Calculated properties

We ran DFT (r2SCAN) on huntite-type ErAl3(BO3)4 and found that its lattice vibrational free energy at 50 K is 109 meV atom⁻¹, its lattice vibrational free energy at 100 K is 108 meV atom⁻¹, its lattice vibrational free energy at 200 K is 104 meV atom⁻¹, its lattice vibrational free energy at 298 K is 94 meV atom⁻¹, its lattice vibrational free energy at 600 K is 37 meV atom⁻¹ and its lattice vibrational free energy at 1000 K is -88 meV atom⁻¹.
When TlSbTe2 (R-3m) is calculated with r2SCAN+rVV10, the lattice vibrational free energy at 50 K is 11 meV atom⁻¹, the lattice vibrational free energy at 100 K is 0.0 meV atom⁻¹, the lattice vibrational free energy at 200 K is -37 meV atom⁻¹, the lattice vibrational free energy at 298 K is -86 meV atom⁻¹, the lattice vibrational free energy at 600 K is -283 meV atom⁻¹ and the lattice vibrational free energy at 1000 K is -604 meV atom⁻¹.
We ran r2SCAN+rVV10 on silver chromium telluride (AgCrTe2) (R3m) and found that its lattice vibrational free energy at 50 K is 22 meV atom⁻¹, its lattice vibrational free energy at 100 K is 15 meV atom⁻¹, its lattice vibrational free energy at 200 K is -13 meV atom⁻¹, its lattice vibrational free energy at 298 K is -51 meV atom⁻¹, its lattice vibrational free energy at 600 K is -214 meV atom⁻¹ and its lattice vibrational free energy at 1000 K is -490 meV atom⁻¹.
When bismuth indium sulfide (BiInS3) (Pnma) is calculated with r2SCAN+rVV10, the lattice vibrational free energy at 50 K is 32 meV atom⁻¹, the lattice vibrational free energy at 100 K is 27 meV atom⁻¹, the lattice vibrational free energy at 200 K is 7 meV atom⁻¹, the lattice vibrational free energy at 298 K is -24 meV atom⁻¹, the lattice vibrational free energy at 600 K is -162 meV atom⁻¹ and the lattice vibrational free energy at 1000 K is -404 meV atom⁻¹.
We ran DFT (r2SCAN) on ZnCr2Se2S2 (F-43m) and found that its lattice vibrational free energy at 50 K is 39 meV atom⁻¹, its lattice vibrational free energy at 100 K is 37 meV atom⁻¹, its lattice vibrational free energy at 200 K is 22 meV atom⁻¹, its lattice vibrational free energy at 298 K is -2 meV atom⁻¹, its lattice vibrational free energy at 600 K is -118 meV atom⁻¹ and its lattice vibrational free energy at 1000 K is -331 meV atom⁻¹.
When strontium palladium vanadium oxide (SrPdVO5) (P-1) is calculated with DFT (r2SCAN), the lattice vibrational free energy at 50 K is 66 meV atom⁻¹, the lattice vibrational free energy at 100 K is 64 meV atom⁻¹, the lattice vibrational free energy at 200 K is 54 meV atom⁻¹, the lattice vibrational free energy at 298 K is 36 meV atom⁻¹, the lattice vibrational free energy at 600 K is -56 meV atom⁻¹ and the lattice vibrational free energy at 1000 K is -233 meV atom⁻¹.
When PdGeSe3 (C2/m) is calculated with r2SCAN+rVV10, the lattice vibrational free energy at 50 K is 29 meV atom⁻¹, the lattice vibrational free energy at 100 K is 25 meV atom⁻¹, the lattice vibrational free energy at 200 K is 3 meV atom⁻¹, the lattice vibrational free energy at 298 K is -29 meV atom⁻¹, the lattice vibrational free energy at 600 K is -171 meV atom⁻¹ and the lattice vibrational free energy at 1000 K is -418 meV atom⁻¹.
When cobalt indium tin oxide (Co2InSnO6) (R3) is calculated with r2SCAN+U, the lattice vibrational free energy at 50 K is 69 meV atom⁻¹, the lattice vibrational free energy at 100 K is 68 meV atom⁻¹, the lattice vibrational free energy at 200 K is 60 meV atom⁻¹, the lattice vibrational free energy at 298 K is 45 meV atom⁻¹, the lattice vibrational free energy at 600 K is -35 meV atom⁻¹ and the lattice vibrational free energy at 1000 K is -197 meV atom⁻¹.
We ran r2SCAN+U on strontium nickel fluoride (SrNi2F6) (P-31m) and found that its lattice vibrational free energy at 50 K is 48 meV atom⁻¹, its lattice vibrational free energy at 100 K is 46 meV atom⁻¹, its lattice vibrational free energy at 200 K is 33 meV atom⁻¹, its lattice vibrational free energy at 298 K is 11 meV atom⁻¹, its lattice vibrational free energy at 600 K is -95 meV atom⁻¹ and its lattice vibrational free energy at 1000 K is -293 meV atom⁻¹.
When barium palladium zirconium oxide (Ba2PdZrO6) (Fm-3m) is calculated with DFT (r2SCAN), the lattice vibrational free energy at 50 K is 57 meV atom⁻¹, the lattice vibrational free energy at 100 K is 55 meV atom⁻¹, the lattice vibrational free energy at 200 K is 44 meV atom⁻¹, the lattice vibrational free energy at 298 K is 25 meV atom⁻¹, the lattice vibrational free energy at 600 K is -72 meV atom⁻¹ and the lattice vibrational free energy at 1000 K is -257 meV atom⁻¹.
When Sn3W(PO4)6 (R3) is calculated with DFT (r2SCAN), the lattice vibrational free energy at 50 K is 94 meV atom⁻¹, the lattice vibrational free energy at 100 K is 93 meV atom⁻¹, the lattice vibrational free energy at 200 K is 85 meV atom⁻¹, the lattice vibrational free energy at 298 K is 72 meV atom⁻¹, the lattice vibrational free energy at 600 K is -1 meV atom⁻¹ and the lattice vibrational free energy at 1000 K is -148 meV atom⁻¹.
When platinum indium gallium oxide (PtIn6Ga2O8) (Fm-3m) is calculated with DFT (r2SCAN), the lattice vibrational free energy at 50 K is 52 meV atom⁻¹, the lattice vibrational free energy at 100 K is 50 meV atom⁻¹, the lattice vibrational free energy at 200 K is 38 meV atom⁻¹, the lattice vibrational free energy at 298 K is 17 meV atom⁻¹, the lattice vibrational free energy at 600 K is -86 meV atom⁻¹ and the lattice vibrational free energy at 1000 K is -280 meV atom⁻¹.
When Ba3Cu2RuO9 (P-3m1) is calculated with DFT (r2SCAN), the lattice vibrational free energy at 50 K is 48 meV atom⁻¹, the lattice vibrational free energy at 100 K is 46 meV atom⁻¹, the lattice vibrational free energy at 200 K is 33 meV atom⁻¹, the lattice vibrational free energy at 298 K is 12 meV atom⁻¹, the lattice vibrational free energy at 600 K is -94 meV atom⁻¹ and the lattice vibrational free energy at 1000 K is -292 meV atom⁻¹.
We ran DFT (r2SCAN) on Ge2SiO6 (C2/c) and found that its lattice vibrational free energy at 50 K is 87 meV atom⁻¹, its lattice vibrational free energy at 100 K is 86 meV atom⁻¹, its lattice vibrational free energy at 200 K is 77 meV atom⁻¹, its lattice vibrational free energy at 298 K is 61 meV atom⁻¹, its lattice vibrational free energy at 600 K is -17 meV atom⁻¹ and its lattice vibrational free energy at 1000 K is -173 meV atom⁻¹.
When Mg2Cd2TeSe3 (C2) is calculated with r2SCAN+rVV10, the lattice vibrational free energy at 50 K is 27 meV atom⁻¹, the lattice vibrational free energy at 100 K is 21 meV atom⁻¹, the lattice vibrational free energy at 200 K is -3 meV atom⁻¹, the lattice vibrational free energy at 298 K is -39 meV atom⁻¹, the lattice vibrational free energy at 600 K is -190 meV atom⁻¹ and the lattice vibrational free energy at 1000 K is -449 meV atom⁻¹.
We ran DFT (r2SCAN) on scandium tungsten oxide (Sc2WO6) (P321) and found that its lattice vibrational free energy at 50 K is 71 meV atom⁻¹, its lattice vibrational free energy at 100 K is 69 meV atom⁻¹, its lattice vibrational free energy at 200 K is 62 meV atom⁻¹, its lattice vibrational free energy at 298 K is 47 meV atom⁻¹, its lattice vibrational free energy at 600 K is -33 meV atom⁻¹ and its lattice vibrational free energy at 1000 K is -195 meV atom⁻¹.
We ran DFT (r2SCAN) on strontium rhodium silicide (SrRh4Si3) (P4/mmm) and found that its lattice vibrational free energy at 50 K is 42 meV atom⁻¹, its lattice vibrational free energy at 100 K is 39 meV atom⁻¹, its lattice vibrational free energy at 200 K is 25 meV atom⁻¹, its lattice vibrational free energy at 298 K is 1 meV atom⁻¹, its lattice vibrational free energy at 600 K is -112 meV atom⁻¹ and its lattice vibrational free energy at 1000 K is -322 meV atom⁻¹.
We ran DFT (r2SCAN) on Nb2CAs MAX phase and found that its lattice vibrational free energy at 50 K is 53 meV atom⁻¹, its lattice vibrational free energy at 100 K is 51 meV atom⁻¹, its lattice vibrational free energy at 200 K is 40 meV atom⁻¹, its lattice vibrational free energy at 298 K is 21 meV atom⁻¹, its lattice vibrational free energy at 600 K is -78 meV atom⁻¹ and its lattice vibrational free energy at 1000 K is -267 meV atom⁻¹.
When rubidium gold selenide (RbAu3Se2) (P-3m1) is calculated with r2SCAN+rVV10, the lattice vibrational free energy at 50 K is 15 meV atom⁻¹, the lattice vibrational free energy at 100 K is 4 meV atom⁻¹, the lattice vibrational free energy at 200 K is -32 meV atom⁻¹, the lattice vibrational free energy at 298 K is -80 meV atom⁻¹, the lattice vibrational free energy at 600 K is -270 meV atom⁻¹ and the lattice vibrational free energy at 1000 K is -583 meV atom⁻¹.
We ran r2SCAN+rVV10 on potassium lead chloride (KPb2Cl5) (P2_1/c) and found that its lattice vibrational free energy at 50 K is 20 meV atom⁻¹, its lattice vibrational free energy at 100 K is 13 meV atom⁻¹, its lattice vibrational free energy at 200 K is -15 meV atom⁻¹, its lattice vibrational free energy at 298 K is -55 meV atom⁻¹, its lattice vibrational free energy at 600 K is -221 meV atom⁻¹ and its lattice vibrational free energy at 1000 K is -500 meV atom⁻¹.
We ran DFT (r2SCAN) on RbSnIO6 (P6_322) and found that its lattice vibrational free energy at 50 K is 68 meV atom⁻¹, its lattice vibrational free energy at 100 K is 66 meV atom⁻¹, its lattice vibrational free energy at 200 K is 54 meV atom⁻¹, its lattice vibrational free energy at 298 K is 36 meV atom⁻¹, its lattice vibrational free energy at 600 K is -56 meV atom⁻¹ and its lattice vibrational free energy at 1000 K is -232 meV atom⁻¹.
We ran DFT (r2SCAN) on cesium magnesium hydride (Cs4Mg3H10) (Cmce) and found that its lattice vibrational free energy at 50 K is 99 meV atom⁻¹, its lattice vibrational free energy at 100 K is 96 meV atom⁻¹, its lattice vibrational free energy at 200 K is 83 meV atom⁻¹, its lattice vibrational free energy at 298 K is 65 meV atom⁻¹, its lattice vibrational free energy at 600 K is -20 meV atom⁻¹ and its lattice vibrational free energy at 1000 K is -182 meV atom⁻¹.
When BiFeIn2O6 (R3) is calculated with r2SCAN+U, the lattice vibrational free energy at 50 K is 55 meV atom⁻¹, the lattice vibrational free energy at 100 K is 53 meV atom⁻¹, the lattice vibrational free energy at 200 K is 42 meV atom⁻¹, the lattice vibrational free energy at 298 K is 22 meV atom⁻¹, the lattice vibrational free energy at 600 K is -76 meV atom⁻¹ and the lattice vibrational free energy at 1000 K is -264 meV atom⁻¹.
We ran r2SCAN+rVV10 on SiTeS (P21/c) and found that its lattice vibrational free energy at 50 K is 43 meV atom⁻¹, its lattice vibrational free energy at 100 K is 38 meV atom⁻¹, its lattice vibrational free energy at 200 K is 18 meV atom⁻¹, its lattice vibrational free energy at 298 K is -11 meV atom⁻¹, its lattice vibrational free energy at 600 K is -140 meV atom⁻¹ and its lattice vibrational free energy at 1000 K is -368 meV atom⁻¹.
We ran r2SCAN+U on Tl3Co(NO2)6 (Fm-3) and found that its lattice vibrational free energy at 50 K is 89 meV atom⁻¹, its lattice vibrational free energy at 100 K is 84 meV atom⁻¹, its lattice vibrational free energy at 200 K is 68 meV atom⁻¹, its lattice vibrational free energy at 298 K is 44 meV atom⁻¹, its lattice vibrational free energy at 600 K is -61 meV atom⁻¹ and its lattice vibrational free energy at 1000 K is -251 meV atom⁻¹.
When rhombohedral graphite (C) is calculated with r2SCAN+rVV10, the lattice vibrational free energy at 50 K is 174 meV atom⁻¹, the lattice vibrational free energy at 100 K is 174 meV atom⁻¹, the lattice vibrational free energy at 200 K is 172 meV atom⁻¹, the lattice vibrational free energy at 298 K is 168 meV atom⁻¹, the lattice vibrational free energy at 600 K is 136 meV atom⁻¹ and the lattice vibrational free energy at 1000 K is 56 meV atom⁻¹.
When PtRu2O6 (P-3m1) is calculated with DFT (r2SCAN), the lattice vibrational free energy at 50 K is 77 meV atom⁻¹, the lattice vibrational free energy at 100 K is 76 meV atom⁻¹, the lattice vibrational free energy at 200 K is 69 meV atom⁻¹, the lattice vibrational free energy at 298 K is 57 meV atom⁻¹, the lattice vibrational free energy at 600 K is -16 meV atom⁻¹ and the lattice vibrational free energy at 1000 K is -167 meV atom⁻¹.
When rhombohedral In2O3 is calculated with DFT (r2SCAN), the lattice vibrational free energy at 50 K is 60 meV atom⁻¹, the lattice vibrational free energy at 100 K is 59 meV atom⁻¹, the lattice vibrational free energy at 200 K is 49 meV atom⁻¹, the lattice vibrational free energy at 298 K is 31 meV atom⁻¹, the lattice vibrational free energy at 600 K is -60 meV atom⁻¹ and the lattice vibrational free energy at 1000 K is -237 meV atom⁻¹.
We ran DFT (r2SCAN) on cubic perovskite SrSiO3 and found that its lattice vibrational free energy at 50 K is 75 meV atom⁻¹, its lattice vibrational free energy at 100 K is 75 meV atom⁻¹, its lattice vibrational free energy at 200 K is 69 meV atom⁻¹, its lattice vibrational free energy at 298 K is 57 meV atom⁻¹, its lattice vibrational free energy at 600 K is -15 meV atom⁻¹ and its lattice vibrational free energy at 1000 K is -164 meV atom⁻¹.
When dysprosium tin sulfide (Dy2SnS5) (Pbam) is calculated with DFT (r2SCAN), the lattice vibrational free energy at 50 K is 36 meV atom⁻¹, the lattice vibrational free energy at 100 K is 32 meV atom⁻¹, the lattice vibrational free energy at 200 K is 16 meV atom⁻¹, the lattice vibrational free energy at 298 K is -11 meV atom⁻¹, the lattice vibrational free energy at 600 K is -137 meV atom⁻¹ and the lattice vibrational free energy at 1000 K is -361 meV atom⁻¹.
When zinc aluminum sulfide (ZnAl2S4) (Fd-3m) is calculated with DFT (r2SCAN), the lattice vibrational free energy at 50 K is 49 meV atom⁻¹, the lattice vibrational free energy at 100 K is 47 meV atom⁻¹, the lattice vibrational free energy at 200 K is 37 meV atom⁻¹, the lattice vibrational free energy at 298 K is 17 meV atom⁻¹, the lattice vibrational free energy at 600 K is -83 meV atom⁻¹ and the lattice vibrational free energy at 1000 K is -274 meV atom⁻¹.
When Rb4PbBr6 (R-3c) is calculated with r2SCAN+rVV10, the lattice vibrational free energy at 50 K is 11 meV atom⁻¹, the lattice vibrational free energy at 100 K is 1 meV atom⁻¹, the lattice vibrational free energy at 200 K is -37 meV atom⁻¹, the lattice vibrational free energy at 298 K is -86 meV atom⁻¹, the lattice vibrational free energy at 600 K is -283 meV atom⁻¹ and the lattice vibrational free energy at 1000 K is -604 meV atom⁻¹.